Calculated properties

GaZr6P2 (P-62m, No. 189) by SevenNet-0 (machine-learned potential) → volume per atom 19.5 Å3/atom
BeTe (F-43m, No. 216), biaxial ε∥ = +0.8%, (111) plane by GFN1-xTB (tight binding) → volume per atom 21.7 Å3/atom